Calculations on tetragonal Nb4 O15 Rb5 V1 [P4] with r²SCAN+rVV10 yield a volume of 15.3 Å³ per atom.

Calculations on tetragonal Ca1 H8 Mn2 O8 [I4₁/a] with r²SCAN+U+rVV10 yield a volume of 8.1 Å³ per atom.

With r²SCAN+U+rVV10, we obtain for Mn2Ge3O8 [C2/m] a volume of 10.6 Å³ per atom.

With r²SCAN+rVV10, we obtain for cubic Cu1 F6 Rb2 Sc1 [Fm-3m] a volume of 15.1 Å³ per atom.